Q: What does r2SCAN give for SrMg₃In (Immm) (treated as non-magnetic)?
A: The calculated density is 3.39 g/cm^3, the E_coh per atom is 2.09 eV atom⁻¹ and the density of states at the Fermi energy is 0.59 per eV per atom.

Task: estimate the r2SCAN result for Cr₃GaC (Cmcm).
Answer: magnetic moment 0.00 Bohr magnetons per atom